Computed values

- low-density amorphous InGaZnO₄ (5.53 g/cm³), O atom (bonded to 4 In; 3.57 Å from the defect) at an O vacancy holding one H (charge -1; as H on metal; the missing O was bonded to 1 In and 2 Zn; nearest metals Zn at 1.2 Å, In at 1.9 Å, Zn at 2.1 Å, Ga at 3.1 Å and Zn at 3.7 Å): HSE06 on r2SCAN geometries (remark: such values missed their lab check; a learned potential made the glass; metals trap two of the electrons, and in HSE06 such forms are almost never as stable as charge +1; includes a lasting rearrangement of the glass) electric quadrupole coupling constant C_Q of the O-17 nucleus -3.52 MHz
- a-InGaZnO (In:Ga:Zn = 5:1:3), O atom (bonded to 2 In and 1 Ga; to 2 In, 1 Ga and 1 Zn without the defect; 3.97 Å from the defect) at interstitial H (charge -1; as H on metal; nearest metals In at 1.9 Å, In at 2.1 Å, Ga at 2.2 Å, Zn at 3.0 Å and Zn at 3.1 Å): DFT (r2SCAN) (remark: such values missed their lab check; a learned potential made the glass; usually not the lowest form at this charge) electric quadrupole coupling constant C_Q of the O-17 nucleus 4.28 MHz, electric field gradient asymmetry parameter 0.47
- amorphous In-Zn oxide (In:Zn = 2:1), O atom (bonded to 2 In and 2 Zn; 2.78 Å from the defect) at interstitial H (charge -1; as a hydroxyl; nearest metals Zn at 2.2 Å, In at 2.6 Å, Zn at 2.9 Å, In at 3.1 Å and In at 3.1 Å): HSE06 on r2SCAN geometries (remark: such values missed their lab check; a learned potential made the glass; the structure isn't a minimum in HSE06; it may ionize in a larger cell; metals trap two of the electrons, and in HSE06 such forms are almost never as stable as charge +1; includes a lasting rearrangement of the glass; the sign means little, as η is near 1) electric quadrupole coupling constant C_Q of the O-17 nucleus 1.45 MHz
- amorphous indium-zinc oxide (1:3 In:Zn), O atom (bonded to 1 In and 3 Zn; 3.47 Å from the defect) at interstitial H (charge -1; as a hydroxyl; nearest metals In at 2.4 Å, Zn at 2.5 Å, Zn at 2.6 Å, Zn at 2.8 Å and Zn at 2.9 Å): LAK on r2SCAN geometries (remark: such values missed their lab check; a learned potential made the glass; it may ionize in a larger cell; metals trap two of the electrons, and in HSE06 such forms are almost never as stable as charge +1; includes a lasting rearrangement of the glass; the sign means little, as η is near 1) electric quadrupole coupling constant C_Q of the O-17 nucleus 3.05 MHz
- a-InGaZnO (In:Ga:Zn = 1:2:1), O atom (bonded to 2 Ga and 2 Zn; 3.35 Å from the defect) at an O vacancy holding one H (charge -1; as H on metal; the missing O was bonded to 3 Ga; nearest metals In at 1.6 Å, Zn at 1.7 Å, In at 2.6 Å, Ga at 2.7 Å and Zn at 3.9 Å): LAK on r2SCAN geometries (remark: such values missed their lab check; a learned potential made the glass; metals trap two of the electrons, and in HSE06 such forms are almost never as stable as charge +1; the sign means little, as η is near 1) electric quadrupole coupling constant C_Q of the O-17 nucleus -4.00 MHz
- a-InGaZnO (In:Ga:Zn = 1:3:2), O atom (bonded to 2 In and 1 Ga at 1.84 to 2.16 Å), defect-free, quenched sample 5: r2SCAN with semicore states (remark: such values missed their lab check; a learned potential made the glass) electric quadrupole coupling constant C_Q of the O-17 nucleus 5.79 MHz
- amorphous In-Ga-Zn oxide (In:Ga:Zn = 2:1:1), O atom (bonded to 2 In, 1 Ga and 1 Zn at 1.90 to 2.40 Å), defect-free, quenched sample 7: DFT (r2SCAN) (remark: such values missed their lab check; a learned potential made the glass) electric quadrupole coupling constant C_Q of the O-17 nucleus 2.90 MHz, electric field gradient asymmetry parameter 0.64
- amorphous In-Ga-Zn oxide (In:Ga:Zn = 3:2:1), O atom (bonded to 3 In and 1 Zn; 3.87 Å from the defect) at an O vacancy (charge 0; the missing O was bonded to 3 In and 1 Ga; nearest metals In at 1.4 Å, Ga at 2.1 Å, In at 2.3 Å, In at 2.6 Å and Zn at 3.3 Å): LAK on r2SCAN geometries (remark: such values missed their lab check; a learned potential made the glass; it may ionize in a larger cell) electric quadrupole coupling constant C_Q of the O-17 nucleus 3.59 MHz
- a-InGaZnO (In:Ga:Zn = 5:1:6), O atom (bonded to 2 In and 2 Zn at 1.98 to 2.18 Å), defect-free, quenched sample 3: DFT (r2SCAN) (remark: such values missed their lab check; a learned potential made the glass) electric quadrupole coupling constant C_Q of the O-17 nucleus 4.20 MHz, electric field gradient asymmetry parameter 0.25
- a-InGaZnO (In:Ga:Zn = 3:1:2), O atom (bonded to 3 In and 1 Zn; 3.53 Å from the defect) at interstitial H (charge -1; as a hydroxyl; nearest metals In at 2.6 Å, In at 2.6 Å, Ga at 2.7 Å, Zn at 2.8 Å and In at 3.1 Å): DFT (r2SCAN) (remark: such values missed their lab check; a learned potential made the glass; it may ionize in a larger cell; metals trap two of the electrons, and in HSE06 such forms are almost never as stable as charge +1) electric quadrupole coupling constant C_Q of the O-17 nucleus 3.16 MHz, electric field gradient asymmetry parameter 0.46
- amorphous indium-gallium oxide (1:1 In:Ga), O atom (bonded to 3 In; to 4 In and 1 Ga without the defect; 3.53 Å from the defect) at an O vacancy holding two H (charge +2; as one H on metal and a hydroxyl; the missing O was bonded to 1 In and 2 Ga; nearest metals Ga at 1.8 Å, Ga at 1.9 Å, In at 2.4 Å, Ga at 3.4 Å and In at 3.8 Å): DFT (r2SCAN) (remark: such values missed their lab check; a learned potential made the glass) electric quadrupole coupling constant C_Q of the O-17 nucleus 5.42 MHz, electric field gradient asymmetry parameter 0.76
- amorphous gallium-zinc oxide (1:2 Ga:Zn), O atom (bonded to 2 Ga and 2 Zn at 1.87 to 2.21 Å), defect-free, quenched sample 2: r2SCAN with semicore states (remark: such values missed their lab check; a learned potential made the glass) electric quadrupole coupling constant C_Q of the O-17 nucleus 1.55 MHz